Simulation summary

According to DFT (PBEsol), Au2CuAgIn4Te8 (space group Amm2) has an alloy formation enthalpy from the I-42m parent compounds AuCuIn2Te4 and AuAgIn2Te4 of 2.264 meV atom⁻¹.